We ran EAM (force field) on Al<sub>9</sub>Cu<sub>4</sub>Ni<sub>2</sub> (P-3m1) and found that its second-order elastic constant C<sub>44</sub> is 17.17 GPa, its isotropic Poisson ratio (VRH) is 0.450, its aggregate compressional wave velocity V<sub>P</sub> is 4.842 km/s, its polycrystalline transverse sound velocity is 1.466 km/s and its θ<sub>D</sub>^el is 197.8 K.

We ran r2SCAN meta-GGA on AlCFe<sub>2</sub>Pd (P4/mmm) (remark: doubtful) and found that its second-order elastic constant C<sub>44</sub> is 52.37 GPa, its orbital moment of the most magnetic element is 0.036 μB, its isotropic Poisson ratio (VRH) is 0.329, its aggregate compressional wave velocity V<sub>P</sub> is 6.023 km/s, its polycrystalline transverse sound velocity is 3.038 km/s and its θ<sub>D</sub>^el is 442.9 K.

We ran SevenNet-0 (machine-learned potential) on ordered LaAl<sub>0.5</sub>In<sub>0.5</sub>O<sub>3</sub> (R-3) and found that its second-order elastic constant C<sub>44</sub> is 41.67 GPa, its isotropic Poisson ratio (VRH) is 0.348, its aggregate compressional wave velocity V<sub>P</sub> is 5.668 km/s, its polycrystalline transverse sound velocity is 2.735 km/s and its θ<sub>D</sub>^el is 391.2 K.

We ran MACE-MPA-0 (machine-learned potential) on Al<sub>3</sub>Cu<sub>4</sub>Ni<sub>2</sub>Pt (P3m1) and found that its second-order elastic constant C<sub>44</sub> is 38.06 GPa, its isotropic Poisson ratio (VRH) is 0.373, its aggregate compressional wave velocity V<sub>P</sub> is 4.641 km/s, its polycrystalline transverse sound velocity is 2.091 km/s and its θ<sub>D</sub>^el is 289.3 K.

When VNi (P4/nmm) is calculated with PET-OMat-S (machine-learned potential), the second-order elastic constant C<sub>44</sub> is 97.83 GPa and the isotropic Poisson ratio (VRH) is 0.350.

We ran DFT (PBEsol) on Co<sub>7</sub>Cu (Fm-3m) and found that its second-order elastic constant C<sub>44</sub> is 156.4 GPa, its largest local magnetic moment (spin contribution) is 1.585 μB, its isotropic Poisson ratio (VRH) is 0.301, its aggregate compressional wave velocity V<sub>P</sub> is 6.317 km/s, its polycrystalline transverse sound velocity is 3.371 km/s and its θ<sub>D</sub>^el is 512.6 K.

We ran PET-OMat-S (machine-learned potential) on Al<sub>4</sub>CoIr<sub>2</sub>Ni (P4mm) and found that its second-order elastic constant C<sub>44</sub> is 122.1 GPa, its isotropic Poisson ratio (VRH) is 0.276, its aggregate compressional wave velocity V<sub>P</sub> is 5.775 km/s, its polycrystalline transverse sound velocity is 3.211 km/s and its θ<sub>D</sub>^el is 455.0 K.

We ran PET-OMat-S (machine-learned potential) on CdSeSnTe (P4/mmm) and found that its second-order elastic constant C<sub>44</sub> is 15.85 GPa, its isotropic Poisson ratio (VRH) is 0.284, its aggregate compressional wave velocity V<sub>P</sub> is 3.407 km/s, its polycrystalline transverse sound velocity is 1.871 km/s and its θ<sub>D</sub>^el is 203.5 K.

We ran MACE-MPA-0 (machine-learned potential) on Ga<sub>2</sub>O<sub>6</sub>Sr<sub>3</sub> (R-3c) and found that its second-order elastic constant C<sub>44</sub> is 18.81 GPa, its isotropic Poisson ratio (VRH) is 0.342, its aggregate compressional wave velocity V<sub>P</sub> is 4.527 km/s, its polycrystalline transverse sound velocity is 2.217 km/s and its θ<sub>D</sub>^el is 294.4 K.

When Hg3MgSTe3 (R3m) is calculated with DFT (PBEsol), the second-order elastic constant C<sub>44</sub> is 10.38 GPa, the isotropic Poisson ratio (VRH) is 0.368, the aggregate compressional wave velocity V<sub>P</sub> is 2.949 km/s, the polycrystalline transverse sound velocity is 1.347 km/s and the θ<sub>D</sub>^el is 142.4 K.

When Hf<sub>5</sub>Zn<sub>3</sub> (P4/mmm) is calculated with MACE-MPA-0 (machine-learned potential), the second-order elastic constant C<sub>44</sub> is 88.96 GPa, the isotropic Poisson ratio (VRH) is 0.327, the aggregate compressional wave velocity V<sub>P</sub> is 3.824 km/s, the polycrystalline transverse sound velocity is 1.938 km/s and the θ<sub>D</sub>^el is 241.2 K.

We ran MACE-MPA-0 (machine-learned potential) on O<sub>6</sub>Sc<sub>3</sub>Y (R-3) and found that its second-order elastic constant C<sub>44</sub> is 50.89 GPa, its isotropic Poisson ratio (VRH) is 0.267, its aggregate compressional wave velocity V<sub>P</sub> is 7.560 km/s, its polycrystalline transverse sound velocity is 4.260 km/s and its θ<sub>D</sub>^el is 592.0 K.

We ran MACE-MPA-0 (machine-learned potential) on Ni<sub>5</sub>Zn (P-62m) and found that its second-order elastic constant C<sub>44</sub> is 56.45 GPa, its isotropic Poisson ratio (VRH) is 0.326, its aggregate compressional wave velocity V<sub>P</sub> is 5.480 km/s, its polycrystalline transverse sound velocity is 2.784 km/s and its θ<sub>D</sub>^el is 414.1 K.

We ran SevenNet-l3i5 (machine-learned potential) on Ag<sub>3</sub>Cu<sub>2</sub>Gd<sub>6</sub>Zn (I4mm) and found that its second-order elastic constant C<sub>44</sub> is 23.66 GPa, its isotropic Poisson ratio (VRH) is 0.347, its aggregate compressional wave velocity V<sub>P</sub> is 3.287 km/s, its polycrystalline transverse sound velocity is 1.592 km/s and its θ<sub>D</sub>^el is 185.6 K.

We ran PET-OMat-S (machine-learned potential) on CsNa<sub>2</sub>SbSe<sub>4</sub> (I-42m) and found that its second-order elastic constant C<sub>44</sub> is 4.76 GPa, its isotropic Poisson ratio (VRH) is 0.337, its aggregate compressional wave velocity V<sub>P</sub> is 2.542 km/s, its polycrystalline transverse sound velocity is 1.261 km/s and its θ<sub>D</sub>^el is 128.5 K.

When CsIO<sub>6</sub>Pt (P312) is calculated with MACE-MPA-0 (machine-learned potential), the second-order elastic constant C<sub>44</sub> is 3.74 GPa, the isotropic Poisson ratio (VRH) is 0.308, the aggregate compressional wave velocity V<sub>P</sub> is 2.956 km/s, the polycrystalline transverse sound velocity is 1.556 km/s and the θ<sub>D</sub>^el is 194.0 K.

We ran PET-OMat-S (machine-learned potential) on TiNb2Mn3 (P4/mmm) and found that its second-order elastic constant C<sub>44</sub> is 56.67 GPa, its isotropic Poisson ratio (VRH) is 0.319, its aggregate compressional wave velocity V<sub>P</sub> is 6.147 km/s, its polycrystalline transverse sound velocity is 3.169 km/s and its θ<sub>D</sub>^el is 437.6 K.

We ran Stillinger-Weber (force field) on HgZn2S2Te (P3m1) and found that its second-order elastic constant C<sub>44</sub> is 21.85 GPa, its isotropic Poisson ratio (VRH) is 0.360, its aggregate compressional wave velocity V<sub>P</sub> is 4.621 km/s, its polycrystalline transverse sound velocity is 2.160 km/s and its θ<sub>D</sub>^el is 250.6 K.

We ran PET-MAD-S 1.6 (machine-learned potential) on As<sub>3</sub>Ca<sub>3</sub>Mg<sub>6</sub>NSb<sub>2</sub> (P31m) and found that its second-order elastic constant C<sub>44</sub> is 29.03 GPa, its isotropic Poisson ratio (VRH) is 0.216, its aggregate compressional wave velocity V<sub>P</sub> is 4.900 km/s, its polycrystalline transverse sound velocity is 2.949 km/s and its θ<sub>D</sub>^el is 336.1 K.

We ran PET-OMat-S (machine-learned potential) on Cd<sub>2</sub>Hg<sub>4</sub>Se<sub>3</sub>Te<sub>3</sub> (P3m1) and found that its second-order elastic constant C<sub>44</sub> is 12.45 GPa, its isotropic Poisson ratio (VRH) is 0.330, its aggregate compressional wave velocity V<sub>P</sub> is 2.862 km/s, its polycrystalline transverse sound velocity is 1.441 km/s and its θ<sub>D</sub>^el is 149.1 K.

We ran MACE-MPA-0 (machine-learned potential) on Co2PtCu4Al3 (P3m1) and found that its second-order elastic constant C<sub>44</sub> is 40.21 GPa, its isotropic Poisson ratio (VRH) is 0.346, its aggregate compressional wave velocity V<sub>P</sub> is 4.802 km/s, its polycrystalline transverse sound velocity is 2.328 km/s and its θ<sub>D</sub>^el is 321.2 K.

When As<sub>3</sub>Ga<sub>3</sub>InN (P3m1) is calculated with PET-OMat-S (machine-learned potential), the second-order elastic constant C<sub>44</sub> is 28.52 GPa, the isotropic Poisson ratio (VRH) is 0.405 and the calculated Vickers hardness (empirical relation) is 1.900 GPa.

We ran SevenNet-0 (machine-learned potential) on BaIn2SnO6 (R-3) (on the lattice of SrIn2SnO6) and found that its second-order elastic constant C<sub>44</sub> is 31.28 GPa, its isotropic Poisson ratio (VRH) is 0.345, its aggregate compressional wave velocity V<sub>P</sub> is 5.397 km/s, its polycrystalline transverse sound velocity is 2.625 km/s and its θ<sub>D</sub>^el is 348.2 K.

When Ge<sub>4</sub>Ir<sub>8</sub>Li<sub>3</sub>Zn (I4/mmm) is calculated with MACE-MPA-0 (machine-learned potential), the second-order elastic constant C<sub>44</sub> is 70.41 GPa, the isotropic Poisson ratio (VRH) is 0.325, the aggregate compressional wave velocity V<sub>P</sub> is 4.355 km/s, the polycrystalline transverse sound velocity is 2.218 km/s and the θ<sub>D</sub>^el is 311.9 K.

We ran PET-OMat-S (machine-learned potential) on Au<sub>3</sub>Cu<sub>4</sub>Si (P4/mmm) and found that its second-order elastic constant C<sub>44</sub> is 34.19 GPa, its isotropic Poisson ratio (VRH) is 0.419, its aggregate compressional wave velocity V<sub>P</sub> is 3.578 km/s, its polycrystalline transverse sound velocity is 1.334 km/s and its θ<sub>D</sub>^el is 185.3 K.

When In<sub>5</sub>PdY<sub>3</sub> (P-62m) is calculated with PET-MAD-S 1.6 (machine-learned potential), the second-order elastic constant C<sub>44</sub> is 54.11 GPa, the isotropic Poisson ratio (VRH) is 0.266, the aggregate compressional wave velocity V<sub>P</sub> is 4.208 km/s, the polycrystalline transverse sound velocity is 2.374 km/s and the θ<sub>D</sub>^el is 272.1 K.

When Cs<sub>2</sub>NbS<sub>4</sub>V (P-6m2) is calculated with DFT (PBEsol), the second-order elastic constant C<sub>44</sub> is 43.23 GPa, the isotropic Poisson ratio (VRH) is 0.237, the aggregate compressional wave velocity V<sub>P</sub> is 5.058 km/s, the polycrystalline transverse sound velocity is 2.968 km/s and the θ<sub>D</sub>^el is 355.1 K.

We ran DFT (PBEsol) on Li<sub>4</sub>NpO<sub>5</sub> (I4/m) and found that its second-order elastic constant C<sub>44</sub> is 64.18 GPa, its largest local magnetic moment (spin contribution) is 0.907 μB, its isotropic Poisson ratio (VRH) is 0.233, its aggregate compressional wave velocity V<sub>P</sub> is 5.294 km/s, its polycrystalline transverse sound velocity is 3.123 km/s and its θ<sub>D</sub>^el is 483.0 K.

When V3WC4 (P4/mmm) is calculated with MACE-MPA-0 (machine-learned potential), the second-order elastic constant C<sub>44</sub> is 121.1 GPa, the isotropic Poisson ratio (VRH) is 0.291, the aggregate compressional wave velocity V<sub>P</sub> is 8.165 km/s, the polycrystalline transverse sound velocity is 4.433 km/s and the θ<sub>D</sub>^el is 697.2 K.

When CaSScSe (R3m) is calculated with SevenNet-0 (machine-learned potential), the second-order elastic constant C<sub>44</sub> is 39.51 GPa, the isotropic Poisson ratio (VRH) is 0.294, the aggregate compressional wave velocity V<sub>P</sub> is 5.396 km/s, the polycrystalline transverse sound velocity is 2.916 km/s and the θ<sub>D</sub>^el is 346.9 K.

We ran PET-OMat-S (machine-learned potential) on Ag<sub>2</sub>AlCu (P4/mmm) and found that its second-order elastic constant C<sub>44</sub> is 52.31 GPa, its isotropic Poisson ratio (VRH) is 0.381, its aggregate compressional wave velocity V<sub>P</sub> is 4.045 km/s, its polycrystalline transverse sound velocity is 1.775 km/s and its θ<sub>D</sub>^el is 238.9 K.

We ran EAM (force field) on Mo<sub>5</sub>Ta<sub>2</sub>Ti (I4/mmm) and found that its second-order elastic constant C<sub>44</sub> is 103.8 GPa, its isotropic Poisson ratio (VRH) is 0.312, its aggregate compressional wave velocity V<sub>P</sub> is 5.573 km/s, its polycrystalline transverse sound velocity is 2.916 km/s and its θ<sub>D</sub>^el is 383.0 K.